BaN2 (space group I4/mmm) | PBEsol+D3(BJ) | formation energy: -0.71 eV/atom [lab value: BaN2 (C2/c): formation enthalpy -41 kcal/mol, or -0.593 eV/atom (298 K)]
MgSSnTe (space group Pmn21) | LDA | formation energy: -0.82 eV/atom
ordered PbZr0.5Ti0.5O3 (space group Amm2) | PBE | lattice constant a: 4.027 Å | lattice constant b: 8.028 Å | lattice constant c: 8.878 Å | density: 7.516 g/cm³ | mean distance to the nearest neighbour: 2.039 Å
ordered Ta0.5Nb0.5VSi2 (space group Pmmm), at 4 GPa | PBEsol | longest distance from Si to its first shell of neighbours: 2.883 Å | change in volume: -2.155 %
Bi2FeLaO6 (space group R3), at 15 GPa | r2SCAN | change in volume: -12.25 %
LiYZnP2 (space group Pmmm) | PET-OMAD-S (machine-learned potential) | shear modulus (Hill average): 43.72 GPa | Young's modulus (Hill average): 111.0 GPa | Poisson's ratio (Hill average): 0.270 | longitudinal speed of sound in a polycrystal: 5.510 km/s | transverse speed of sound in a polycrystal: 3.093 km/s | elastic Debye temperature: 404.8 K
CoPdRuSi6 (space group I4mm), +2.4% biaxial strain in the (110) plane | PET-OMat-S (machine-learned potential) | energy relative to the unstrained cell: 7.750 meV/atom | mean in-plane stress, positive in tension: 3.742 GPa
S2W (space group Pa-3) | PET-MAD-S 1.6 (machine-learned potential) (remark: doubtful: it includes the strain energy of another functional's geometry) | energy relative to the R-3m structure: 301.9 meV/atom